Computed values

DFT-r2SCAN gives a (101)-oriented surface of W2B (ditungsten boride) [#140] (9.0 Å film) an E_vac − E_F of 4.34 eV. TASK predicts that a (110)-oriented surface of HfTa3Si2 [#42] (8.8 Å film) has an E_vac − E_F of 3.47 eV.